Simulation summary

compound & symmetry & theory & calculated band gap E$_g$ [eV] \\
\hline
Na2NiCoO4 & P2/m & r2SCAN & 0.0 \\
O$_5$Sr$_3$Ta & P-3, trigonal & r2SCAN & 0.0 \\
BeLu$_2$O$_4$ & I4/mmm, tetragonal & HSE06 & 4.0 \\
Cu3Zn2O5 & P2/m & r2SCAN & 0.4 \\